Computed values

Y(NH$_2$)$_3$ [R3c] by r2SCAN+D3 => formation energy from the elements -0.69 eV/atom
Li2RhN [P-3m1] by r²SCAN => formation energy from the elements -0.31 eV/atom
AgPb$_2$ [I4/mcm] by r²SCAN => formation energy from the elements 0.02 eV/atom
ScTe$_2$ [P-3m1] by r2SCAN+rVV10 => formation energy from the elements -1.04 eV/atom
Ruddlesden–Popper Cs$_2$PbI$_2$Cl$_2$ by r2SCAN+rVV10 => formation energy from the elements -1.68 eV/atom
SbOCl [C2/m] by r2SCAN+rVV10 => formation energy from the elements -1.32 eV/atom; vs observed: SbOCl (P21/c): formation enthalpy = -374 kJ/mol (single crystal, 298 K)
Y$_6$WO$_{12}$ [R-3] by r2SCAN+rVV10 => formation energy from the elements -3.68 eV/atom; vs observed: formation enthalpy = -6694 kJ/mol
CoAl$_3$Te [P4/nmm] by r2SCAN+rVV10 => formation energy from the elements -0.32 eV/atom